DD-RSH-CAM predicts that Sc on Ba's site in rhombohedral BaTiO3 (R3m) has a distance from the Sc atom to its nearest neighbour, O (charge +1) of 2.05 Å, a displacement of the Sc atom from the lattice site (charge +1) of 0.92 Å, a distance from the Sc atom to its nearest neighbour, O (charge 0) of 2.04 Å and a displacement of the Sc atom from the lattice site (charge 0) of 0.92 Å.